When a Ga atom (bonded to 5 O; to 4 O without the defect; 2.39 Å from the defect) at interstitial H (charge +1; as a hydroxyl; nearest metals Ga at 2.4 Å, Ga at 2.4 Å, Ga at 2.8 Å, Zn at 2.9 Å and Ga at 3.0 Å) in amorphous Ga-Zn oxide (Ga:Zn = 5:1) is calculated with DFT (r2SCAN) (remark: such values missed their lab check; a learned potential made the glass; the sign means little, as η is near 1), the ⁷¹Ga quadrupolar coupling constant C_Q is -10.7 MHz and the quadrupolar asymmetry parameter η$_Q$ is 0.94.
When a Ga atom (bonded to 4 O at 1.80 to 1.89 Å) in amorphous ternary oxide containing gallium and zinc in a mole ratio of 1 to 1 (pristine, quenched model 6) is calculated with LAK on r²SCAN geometries (remark: such values missed their lab check; a learned potential made the glass), the ⁷¹Ga quadrupolar coupling constant C_Q is 9.1 MHz.
We ran LAK on r²SCAN geometries on a Ga atom (bonded to 4 O; 3.63 Å from the defect) at interstitial H (charge -1; as a hydroxyl; nearest metals Ga at 2.2 Å, Ga at 2.3 Å, In at 2.7 Å, Ga at 3.3 Å and Ga at 3.6 Å) in amorphous ternary oxide containing indium and gallium in a mole ratio of 1 to 5 (remark: such values missed their lab check; a learned potential made the glass; the structure isn't a minimum in HSE06; it may ionize in a larger cell; metals trap two of the electrons, and in HSE06 such forms are almost never as stable as charge +1) and found that its ⁷¹Ga quadrupolar coupling constant C_Q is -15.7 MHz.
We ran DFT (r2SCAN) on a Ga atom (bonded to 5 O; to 6 O without the defect; 2.95 Å from the defect) at interstitial H (charge -1; as a hydroxyl; nearest metals Ga at 2.3 Å, Ga at 2.5 Å, Ga at 2.7 Å, Ga at 2.8 Å and Ga at 3.0 Å) in Ga$_2$O$_3$ in the amorphous phase (remark: such values missed their lab check; a learned potential made the glass; metals trap two of the electrons; includes a lasting rearrangement of the glass) and found that its ⁷¹Ga quadrupolar coupling constant C_Q is 11.6 MHz and its quadrupolar asymmetry parameter η$_Q$ is 0.87.
When a Ga atom (neighbours O at 1.84, 1.88, 1.98 and 2.04 Å; H at 1.77 Å; nearest metal In at 3.30 Å; 1.77 Å from the defect) at an O vacancy holding one H (charge +1; as H on metal; the missing O was bonded to 1 In and 2 Ga; nearest metals Ga at 1.8 Å, Ga at 2.0 Å, In at 2.6 Å, In at 3.3 Å and In at 3.3 Å) in amorphous In-Ga oxide (In:Ga = 2:1) is calculated with LAK on r²SCAN geometries (remark: such values missed their lab check; a learned potential made the glass), the ⁷¹Ga quadrupolar coupling constant C_Q is 11.8 MHz and the quadrupolar asymmetry parameter η$_Q$ is 0.67.
When a Ga atom (bonded to 4 O; 3.66 Å from the defect) at an O vacancy (charge 0; the missing O was bonded to 2 Ga; nearest metals Ga at 1.6 Å, Ga at 1.7 Å, Ga at 2.6 Å, In at 3.3 Å and In at 3.5 Å) in amorphous ternary oxide containing indium and gallium in a mole ratio of 1 to 2 is calculated with HSE06 on r²SCAN geometries (remark: such values missed their lab check; a learned potential made the glass; the sign means little, as η is near 1), the ⁷¹Ga quadrupolar coupling constant C_Q is -14.0 MHz.
When a Ga atom (bonded to 4 O; 3.53 Å from the defect) at interstitial H (charge +1; as a hydroxyl; nearest metals Ga at 2.3 Å, Zn at 2.4 Å, Ga at 2.5 Å, Ga at 2.5 Å and Zn at 2.6 Å) in amorphous Ga-Zn oxide (Ga:Zn = 2:1) is calculated with LAK on r²SCAN geometries (remark: such values missed their lab check; a learned potential made the glass), the ⁷¹Ga quadrupolar coupling constant C_Q is 12.0 MHz.
We ran DFT (r2SCAN) on a Ga atom (bonded to 5 O; 3.84 Å from the defect) at interstitial H (charge +1; as a hydroxyl; nearest metals Zn at 2.3 Å, Ga at 2.3 Å, Zn at 2.8 Å, Ga at 2.9 Å and Ga at 3.0 Å) in amorphous indium gallium zinc oxide with an atomic ratio of In:Ga:Zn = 1:3:2 (remark: such values missed their lab check; a learned potential made the glass; includes a lasting rearrangement of the glass) and found that its ⁷¹Ga quadrupolar coupling constant C_Q is 13.9 MHz and its quadrupolar asymmetry parameter η$_Q$ is 0.68.
When a Ga atom (bonded to 4 O; 3.95 Å from the defect) at an O vacancy holding one H (charge +1; as H on metal; the missing O was bonded to 1 In, 1 Ga and 1 Zn; nearest metals Zn at 1.8 Å, In at 2.0 Å, Ga at 2.5 Å, Ga at 3.3 Å and In at 3.7 Å) in amorphous InGaZnO4 (cooled at 3 K/ps) is calculated with DFT (r2SCAN) (remark: such values missed their lab check; a learned potential made the glass), the ⁷¹Ga quadrupolar coupling constant C_Q is -20.9 MHz and the quadrupolar asymmetry parameter η$_Q$ is 0.59.
We ran DFT (r2SCAN) on a Ga atom (bonded to 4 O; 3.05 Å from the defect) at an O vacancy holding two H (charge +2; as one H on metal and a hydroxyl; the missing O was bonded to 3 Ga; nearest metals Ga at 1.9 Å, Ga at 2.0 Å, Ga at 2.4 Å, In at 3.3 Å and Ga at 3.3 Å) in amorphous In-Ga oxide (In:Ga = 1:1) (remark: such values missed their lab check; a learned potential made the glass) and found that its ⁷¹Ga quadrupolar coupling constant C_Q is 12.1 MHz and its quadrupolar asymmetry parameter η$_Q$ is 0.24.
When a Ga atom (bonded to 5 O at 1.95 to 2.04 Å) in amorphous ternary oxide containing indium and gallium in a mole ratio of 3 to 1 (pristine, quenched model 5) is calculated with r²SCAN with semicore states (remark: such values missed their lab check; a learned potential made the glass), the ⁷¹Ga quadrupolar coupling constant C_Q is 17.0 MHz.
When a Ga atom (bonded to 5 O; to 4 O without the defect; 3.93 Å from the defect) at interstitial H (charge +1; as a hydroxyl; nearest metals Zn at 2.3 Å, Zn at 2.4 Å, Zn at 2.4 Å, Ga at 2.6 Å and Zn at 3.1 Å) in amorphous ternary oxide containing gallium and zinc in a mole ratio of 1 to 5 is calculated with LAK on r²SCAN geometries (remark: such values missed their lab check; a learned potential made the glass; includes a lasting rearrangement of the glass), the ⁷¹Ga quadrupolar coupling constant C_Q is -21.4 MHz.
When a Ga atom (bonded to 4 O; 2.70 Å from the defect) at interstitial H (charge -1; as H on metal; nearest metals In at 1.8 Å, In at 2.2 Å, Ga at 2.7 Å, Zn at 2.8 Å and Ga at 2.9 Å) in amorphous indium gallium zinc oxide with an atomic ratio of In:Ga:Zn = 2:1:2 is calculated with DFT (r2SCAN) (remark: such values missed their lab check; a learned potential made the glass; usually not the lowest form at this charge), the ⁷¹Ga quadrupolar coupling constant C_Q is 21.1 MHz and the quadrupolar asymmetry parameter η$_Q$ is 0.54.
We ran r²SCAN with semicore states on a Ga atom (bonded to 5 O at 1.83 to 2.08 Å) in amorphous indium gallium zinc oxide with an atomic ratio of In:Ga:Zn = 4:1:1 (pristine, quenched model 5) (remark: such values missed their lab check; a learned potential made the glass) and found that its ⁷¹Ga quadrupolar coupling constant C_Q is 16.0 MHz.
We ran LAK on r²SCAN geometries on a Ga atom (bonded to 4 O at 1.79 to 1.89 Å) in amorphous indium gallium zinc oxide with an atomic ratio of In:Ga:Zn = 1:3:6 (pristine, quenched model 6) (remark: such values missed their lab check; a learned potential made the glass) and found that its ⁷¹Ga quadrupolar coupling constant C_Q is 16.5 MHz.
We ran LAK on r²SCAN geometries on a Ga atom (bonded to 5 O at 1.86 to 2.04 Å) (the higher in coupling of 2 such) in amorphous In-Ga-Zn oxide (In:Ga:Zn = 1:4:1) (defect-free, quenched sample 4) (remark: such values missed their lab check; a learned potential made the glass) and found that its ⁷¹Ga quadrupolar coupling constant C_Q is 21.8 MHz.
We ran DFT (r2SCAN) on a Ga atom (neighbours O at 1.85, 1.86, 1.93 and 1.94 Å; H at 1.87 Å; nearest metal Zn at 2.86 Å; 1.87 Å from the defect) at interstitial H (charge -1; as H on metal; nearest metals Ga at 1.9 Å, In at 1.9 Å, Ga at 3.0 Å, Ga at 3.2 Å and Ga at 3.3 Å) in amorphous In-Ga-Zn oxide (In:Ga:Zn = 2:3:1) (remark: such values missed their lab check; a learned potential made the glass; usually not the lowest form at this charge) and found that its ⁷¹Ga quadrupolar coupling constant C_Q is -21.6 MHz and its quadrupolar asymmetry parameter η$_Q$ is 0.68.
We ran DFT (r2SCAN) on a Ga atom (bonded to 4 O; 3.09 Å from the defect) at an O vacancy with one H 4.0 Å away (charge -1; as H on metal; the missing O was bonded to 1 Ga and 2 Zn; the metals nearest to the vacant site are Zn at 1.4 Å, Zn at 1.7 Å, Ga at 2.1 Å, Ga at 3.1 Å and Zn at 3.2 Å) in amorphous ternary oxide containing gallium and zinc in a mole ratio of 1 to 2 (remark: such values missed their lab check; a learned potential made the glass; metals trap two of the electrons, and in HSE06 such forms are almost never as stable as charge +1) and found that its ⁷¹Ga quadrupolar coupling constant C_Q is -4.9 MHz and its quadrupolar asymmetry parameter η$_Q$ is 0.49.
When a Ga atom (bonded to 4 O at 1.81 to 1.89 Å) in amorphous In-Ga-Zn oxide (In:Ga:Zn = 1:2:1) (defect-free, quenched sample 7) is calculated with r²SCAN with semicore states (remark: such values missed their lab check; a learned potential made the glass), the ⁷¹Ga quadrupolar coupling constant C_Q is 22.1 MHz.